PET-MAD, on structures that it relaxed and DFT didn't run on (0001)-oriented Ca2Th4P5 surface in #164 (remark: on (0001), nearest to Ca) finished: ΔE‡(H2O* dissociation, MLIP//MLIP) = 0.15 eV, ETS for H2O dissociation (relaxed and evaluated with an ML potential) = -0.63 eV